compound; space group; case; method; remark; result
Cu2MgSiS4; Pmn21; holes; HSE06 with spin–orbit coupling; -; "thermoelectric power at 900 K and a carrier density of 1e+18 cm⁻³ 734 uV/K; thermoelectric power at 900 K and a carrier density of 1e+19 cm⁻³ 536 uV/K; thermoelectric power at 900 K and a carrier density of 1e+20 cm⁻³ 342 uV/K; thermoelectric power at 900 K and a carrier density of 1e+21 cm⁻³ 173 uV/K"
Ba2Gd2Si4O13; C2/c; -; r2SCAN and HSE06; -; "ion-clamped dielectric constant 3.05; ionic contribution to the dielectric constant 7.41; index of refraction (n) 1.75; optical birefringence 0.030; R (below E_g) 0.074; electronic polarisability 27.9 Å³ per formula unit"
Bi₂TeS₂; No. 160; -; HSE06 with spin–orbit coupling; -; "intrinsic carrier density at 300 K 1.4e+16 per cm³; intrinsic carrier density at 600 K 1e+18 per cm³; intrinsic carrier density at 900 K 6.3e+18 per cm³"
olivine-type Li₂ZnCl₄; -; -; DFT (r2SCAN); -; "one-dimensional rms displacement of Li atoms at 0 K 0.111 Å; one-dimensional rms displacement of Zn atoms at 0 K 0.053 Å; one-dimensional rms displacement of Cl atoms at 0 K 0.062 Å"
AgIn(SO4)2; C2/m; electrons; r2SCAN with spin–orbit coupling; -; "thermoelectric power at 900 K and a carrier density of 1e+18 cm⁻³ -547 uV/K; thermoelectric power at 900 K and a carrier density of 1e+19 cm⁻³ -350 uV/K; thermoelectric power at 900 K and a carrier density of 1e+20 cm⁻³ -166 uV/K"
ZrTi2O6; Cm; -; DFT (r2SCAN); signs depend on the cell's orientation; "e31 coefficient 0.50 C/m2; e32 coefficient 0.70 C/m2; e33 coefficient 0.99 C/m2; e35 coefficient 0.67 C/m2"
Sr₂Sc₂(B₂O₅)(BO₃)₂; No. 2; -; hybrid DFT (HSE06); -; "ion-clamped dielectric constant 3.02; index of refraction (n) 1.74; optical birefringence 0.113; R (below E_g) 0.072; electronic polarisability 21.2 Å³ per formula unit"
U₂OsAl₃; No. 194; -; DFT (r2SCAN); -; "√⟨u_c²⟩ of U at 298 K 0.065 Å; rms displacement of U perpendicular to c at 298 K 0.076 Å; √⟨u_c²⟩ of Os at 298 K 0.055 Å; rms displacement of Os perpendicular to c at 298 K 0.074 Å; √⟨u_c²⟩ of Al at 298 K 0.073 Å; rms displacement of Al perpendicular to c at 298 K 0.075 Å"